Calculations on an O atom (in O4Ru; bonded to Ru; one of 2 alike) of reacted RuO4 (turned into CH3O4Ru (with CH3 from the slab, on Si)) on non-crystalline SiO2 carrying 4.1 Si-CH3 terminations per nm² of surface (0.69 nm⁻² coverage) with HSE06 ΔSCF on r2SCAN+rVV10 geometries (remark: not checked against measurements; one small patch, and a learned potential made the glass; other products may be lower; less sure, as electrons probably drifted into a level that the hole pulls down) yield a ΔEB(O 1s) relative to Ru-bonded O in RuO4 gas of -2.24 eV.
Calculations on the 180-degree domain wall lying in (100) in ferroelectric Pca21 HfO2 (with the tetragonal pattern reversed and the polar layers in register, strained across the polar axis by 0% along a and -1.5% along b) with PBEsol (remark: not checked against measurements) yield an EDW of 228.6 mJ/m², an energy barrier for rigid translation of the entire wall by one step, O crossing the cation plane of 38.6 mJ/m² and a ΔP across the wall, with O crossing the cation plane of 134.6 μC/cm².
With r2SCAN, we obtain for an iron dopant on an aluminum site (FeAl) in alpha-aluminium oxide in R-3c (charge-state-specific ground-state geometry) (remark: the supercell may bias an open shell's anisotropy; not checked against measurements) an algebraically smallest eigenvalue of Pij, the elastic dipole tensor, in the -1 charge state with EF at the valence-band edge (positive if the crystal expands) of 3.9 eV, an elastic dipole tensor, middle principal component, q = -1, EF at VBM, positive if the defect expands the lattice of 13.5 eV and a largest principal elastic dipole component, q = -1, Fermi level referenced to and set at the VBM (positive sign for lattice dilation) of 14.9 eV.
Calculations on the band of the antisymmetric B-H stretch of BH2 bonded to two Ge (one mode per cell) at the reacting site after the step BH3(g) + H* → BH2* + H2(g) (at a surface Ge atom next to Ge) on H/Si(001)-(2×1) (simulation cell of 2.4 nm²) with PBEsol (remark: the product may have lower forms) yield an average interatomic distance in the bonds that stretch of 1.211 Å.
With r2SCAN, we obtain for the recoil ejection of Cu from the surface of clean Cu(110) (kick along the outward normal to the Cu atom, which has 7 Cu-Cu bonds to the surface and is outermost, 0.72 nm² cell at 0 K) (remark: this method missed its lab check on differences between elements' cohesive energies) an energy to remove a neutral Cu atom to infinity without relaxation of 4.24 eV.
Calculations on deposition of solid Rh from gaseous RhF6 and HCOOH by RhF6 + 3 HCOOH → Rh + 3 CO2 + 6 HF, with all other species gaseous with RPBE//rev-vdW-DF2 (remark: this method missed its lab check, putting depositions too far uphill) yield an electronic contribution to the reaction energy of -7.70 eV, a reaction free energy at 200 °C with each gas at 1 bar of -11.04 eV, a reaction free energy at 300 °C with each gas at 1 bar of -11.70 eV and a reaction free energy at 400 °C with each gas at 1 bar of -12.36 eV.
Calculations on a Hf atom (bonded to 6 O at 1.99 to 2.21 Å; bonded to the added O; 3.1 Å into the monoclinic HfO2(010) from the electrode's outer plane) at interstitial O (1.7 Å into the monoclinic HfO2(010) from the electrode's outer plane) in a stack of monoclinic HfO2(010) slab contacted on both sides by TiN(001), with a surplus of 3.7 O atoms nm⁻² with LAK ΔSCF on r2SCAN geometries (remark: atoms' shifts narrowly missed their lab check; one small model of the interface; includes a wider rearrangement of the stack; a final state screened by an electron from the metal, up to 1 eV under the poorly screened one; the frozen core made Hf's shifts 21% too large in test molecules) yield a Hf 4f core-level shift (CLS) referenced to the same atom in the defect-free cell of -0.52 eV.
Calculations on gaseous MgMe(OH) (name: hydroxo(methyl)magnesium) with CCSD(T)//ωB97X-D3(BJ) (remark: not checked against measurements) yield a VIE of 9.74 eV, an adiabatic ionization potential of 8.96 eV, an adiabatic electron affinity EA_ad of 0.15 eV and a vertical photodetachment energy of the anion of 0.61 eV.
With scalar-relativistic MP2, we obtain for a two-atom system of uncharged V and Se in free space (lowest electronic state found, classical scattering, repulsive part of the potential, vs. center-of-mass energy) (remark: not checked against measurements; less sure, as one determinant describes the pair poorly) an elastic momentum-transfer cross section Qm at 100 eV of 3.82 Å², an elastic momentum-transfer cross section Qm at 300 eV of 2.34 Å² and an elastic momentum-transfer cross section Qm at 1000 eV of 1.19 Å².
Calculations on decomposition of adsorbed CH2NH to adsorbed CH2 and adsorbed NH on the Ru(10-11) surface with r2SCAN+rVV10//rev-vdW-DF2 (remark: not checked against measurements) yield an energy of reaction with all species adsorbed separately of -0.86 eV.
Calculations on NH3-facilitated water attack on cluster-modeled Ga2O3 (Ga(OH)2(H2O)-OGa(OH)2(H2O)) with Ga-O bond rupture in an aqueous medium (microsolvated by 3 additional H2O, c(etchant) = 1 mol/L, bond hydrolysis) with ωB97M-V/SMD//B3LYP-D4 (remark: this method missed its lab check; the change with temperature is unreliable; the metal has fewer neighbors than in many solids, so may react far more easily than its film; the metal may hold too few waters; ωB97M-V's barriers on metals are below measured ones; forms with a further bridge, which can be much lower, were left out) yield an activation free energy at 80 °C (largest rise from the reactants or any earlier minimum) of 33.0 kJ/mol and a log10(k_Eyring/s⁻¹) per bond at 80 °C with 1 mol/L etchant of 8.0.
With r2SCAN-D4//ωB97X-D3(BJ), we obtain for the SnClBr + Br⁺ + 2e⁻ channel in the electron ionization of gas-phase SnClBr2 (remark: not checked against measurements) a thermochemical threshold Eth(0 K) of 13.40 eV.